According to transition-state theory on HSE06-D3(BJ)//r2SCAN+rVV10, the etch step (*Si)3SiCl + H(g) → (*Si)2SiHCl + *Si• (H• breaking the Si-Si back bond) on Si(111) whose top-layer Si atoms each carry one Cl (1.15 nm² supercell) (remark: this method missed its lab check on barriers; semilocal DFT tends to lower or remove radicals' barriers; the saddle may be that of another motion) has a lg(r/s⁻¹) per free surface site at 25 °C, starting from the gas at a pressure of 1 Torr of -0.1, a lg(r/s⁻¹) per free surface site at 250 °C, starting from the gas at a pressure of 1 Torr of 2.1 and a lg(r/s⁻¹) per free surface site at 600 °C, starting from the gas at a pressure of 1 Torr of 3.3.

At the HISS level, N on the B site (NB) in BN [F-43m] (spin magnetic moments of 1 and 0 μB in charge states -1 and -2, respectively, metastable in charge state -2) shows a mass-weighted atomic displacement between the relaxed -1 and -2 charge states of 0.88 amu^½ Å and a largest single-atom relaxation between charge states -1 and -2 of 0.14 Å.

According to PBEsol ΔSCF on r2SCAN+rVV10 geometries, a Zr atom (in C6H18N3Zr; bonded to 3 N, and to 3 O of the surface) of the adsorbed product of the step O-H* + Zr(NMe2)4 → O-Zr(NMe2)3* + HNMe2 on OH-terminated m-ZrO2(001) (7.5 bridging OH nm⁻²) (areal coverage of 0.93 per square nanometer) (remark: its lab check passed, but had no case like this; its calibration, in a metal, may not carry over; the product may have lower forms; less sure for a transition metal in a compound) has a Zr 3d5/2 core-level binding energy (CLBE, from the surface's pre-adsorption vacuum level, aligned to one measured peak) of 185.30 eV.

According to r2SCAN+rVV10, a gain peak (mostly the Ge-H stretch of GeH bonded to three Ge) in the infrared difference spectrum (after less before, reacting groups only, field normal to the surface, 20 cm-1 line width) of the step GeH4(g) → GeH3* + H* (at the two atoms of one dimer (bare Ge and bare Ge)) on clean Ge(001)-(2×1) surface (2.6 nm² surface cell) (remark: not checked against measurements; the product may have lower forms) has an increase in IIR per cell, reported as one line of the same peak amplitude of 19 km/mol.

At the DFT-r2SCAN level, an O atom (bonded to 1 Ga and 2 Zn; 3.18 Å from the defect) at an O vacancy holding one H (charge -1; as H on metal; the missing O was bonded to 5 Zn; nearest metals Zn at 2.0 Å, Zn at 2.0 Å, Zn at 2.2 Å, Zn at 2.4 Å and Zn at 2.5 Å) in amorphous Ga-Zn oxide (Ga:Zn = 1:5) (remark: such values missed their lab check; a learned potential made the glass; it may ionize in a larger cell; metals trap two of the electrons, and in HSE06 such forms are almost never as stable as charge +1) shows a ¹⁷O quadrupole coupling constant (C_Q) of 4.52 MHz and an EFG asymmetry parameter η of 0.21.

At the PBEsol on HSE06 geometries level, a Ga vacancy with added H (charge +1; spin moment 1 μB; 1.4 Å into the amorphous InGa3Zn2O8 from the interface; nearest its centre are In at 0.9 Å, O at 1.3 Å and H at 1.9 Å) in a stack of amorphous HfO2 on amorphous InGa3Zn2O8 (remark: atoms' shifts narrowly missed their lab check; one small model of the interface; includes a wider rearrangement of the stack; atoms move off their sites; the passivant doesn't stay bonded at the defect) shows an initial-state Zn 2p core-level shift (CLS) in binding energy due to the defect for a single atom at 3.4 Å from its centre (higher in value of 2 inequivalent sites there) of 0.23 eV, a defect-induced O 1s BE shift in the initial-state approximation (one atom, 3.6 Å from the defect center) of -0.67 eV, a defect-induced O 1s BE shift in the initial-state approximation (one atom, 3.7 Å from the defect center) of -0.02 eV, a defect-induced Ga 2p BE shift in the initial-state approximation (one atom, 4.6 Å from the defect center) of -0.21 eV, a defect-induced O 1s BE shift in the initial-state approximation (one atom, 4.6 Å from the defect center) of 0.02 eV and a defect-induced In 3d BE shift in the initial-state approximation (one atom, 4.7 Å from the defect center) of 0.10 eV.

According to optB88-vdW//rev-vdW-DF2, SiI2OCH3* scission to SiIOCH3* + I* on Si-terminated ZrSi2 (021) (axis convention c < a < b) (remark: not checked against measurements) has a reaction energy relative to isolated adsorbed species, without coadsorbate interactions of -0.54 eV.

At the PBEsol at r2SCAN's lattice level, a vacancy–Si defect pair (VO–SiY) in bixbyite Y2O3 (charge state +1, C1 symmetry) shows a mean Si–O distance (defect Si to 3 O neighbours) of 1.752 Å.

At the RPBE//r2SCAN+rVV10 level, the ligand transfer F* + SOCl2 → Cl* + SOFCl, which hands Cl to the added Al atom (originally bonded to 5 F) on α-AlF3(01-12) + 1 AlF3 (1.92 nm² supercell) (remark: r2SCAN+rVV10 missed its lab check on barriers; a lower path may exist; the barrier may be largely the molecule's release from another site) shows an activation energy from the adsorbed state of 2.46 eV, a transition-state energy relative to the separated reactants of 2.14 eV and a reverse activation energy from the adsorbed products of 1.89 eV.

At the PBE0-D3(BJ)//ωB97X-D3(BJ) level, the gas-phase reaction of the iridium amidinate complex Ir(Me-amd)(CO)2 with atomic chlorine to form Ir(CH3NC(CH3)NCH2)(CO)2 and HCl (Me-amd: N,N'-dimethylacetamidinate) (remark: the same calculation in ωB97M-V missed its lab check on activation energies) shows a Δ‡H at 298 K (doublet PES, referenced to separated reactants) of -69.2 kJ mol⁻¹.

According to ωB97M-V//ωB97X-D3(BJ), the gas-phase insertion SiCl(CH3)3 + SiF2 → CH3Si(CH3)2SiClF2 (remark: this method missed its lab check on activation energies) has a H(TS) − H(separated reactants) at 298 K on the singlet (S = 0) surface of 71.5 kJ mol⁻¹.

At the DFT-r2SCAN level, a Ge•(Si₂Ge) dangling bond near the relaxed Si0.5Ge0.5(001)/SiO2 boundary (1.4 Å into the Si0.5Ge0.5 from interface 1, total charge 0, reaction: Ge• + H2O → Ge-OH + H) (remark: one path at one site in one model; the released atom ends up bonded, not free; more than one step, with one saddle converged; not checked against measurements) shows a barrier for the forward reaction of 1.57 eV and an energy of the transition state relative to the final state of 0.84 eV.

According to HISS, a vacancy–La defect pair (VO–LaZr) in HfZrO4 [Pc] (O site, CN = 1 Hf + 2 Zr, ⟨d⟩ = 2.11 Å, M = 0 μB (q = -1) and 1 μB (q = -2)) (remark: one charge is never the lowest (negative U)) has a mass-weighted atomic displacement between the relaxed -1 and -2 charge states of 2.29 amu^½ Å and a largest single-atom relaxation between charge states -1 and -2 of 0.13 Å.

According to rev-vdW-DF2//r2SCAN+rVV10, the reaction Sn* + F* + HNMe2(g) → Sn(NMe2)* + HF(g) at a top Sn atom (originally bonded to 5 O and 1 F) on SnO2(110) (rutile, fluorinated, F coverage 9.3 nm⁻²) (1.29 nm² supercell) (remark: not checked against measurements; a ligand is more a radical than an anion; electrons also move or pair; its electronic state is in doubt; sensitive to the slab's thickness) has a ligand uptake energy (negative = exothermic) of -0.47 eV.

At the r2SCAN+rVV10 with HSE06 band edges level, Gd on the Pb site (GdPb) in B1 PbSe (at chemical potentials of 0 eV (Gd) and 0 eV (Pb) with respect to the elemental reference phases) (remark: the guest's 4f shell is frozen; not checked against measurements) shows a defect formation energy at the valence band maximum (q = +1) of -4.12 eV and an energy of defect formation with the Fermi level at the gap centre of -3.76 eV.

At the PBEsol on r2SCAN geometries level, Hf diffusing by the vacancy mechanism in ZrB2 [P6/mmm] (on the Zr sublattice, in a pair with one Zr vacancy) (remark: not checked against measurements; activation energies built on it missed their lab check) shows an in-plane migration barrier, (001) plane of 6.34 eV, an upper-bound activation energy for migration in three dimensions of 8.50 eV and a maximum saddle-point energy of the dopant-moving jumps, with the lowest dopant–vacancy pair as zero of 6.34 eV.